Simulation summary

Formula	Symmetry	System	Functional	Result
ZrGe₃Si₂N₈	R3̄m, no. 166	-	GGA-PBEsol	a 5.857 angstrom; unit-cell edge length c 14.23 angstrom
AgScS₂ (silver scandium sulfide)	R3m, no. 160	point defect Sb_{S} (6-fold site), 1 in 14	GGA-PBE	a 3.798 angstrom; unit-cell edge length c 20.71 angstrom; average of the 6 shortest interatomic distances from the doping site 2.878 angstrom; relative change in volume per atom 2.098 %